Calculated properties

DFT-r2SCAN predicts that the (0001) La5NiPb3 surface (P63/mcm) (terminated by La3Pb3 over La2Ni) has a work function φ of 3.3 eV.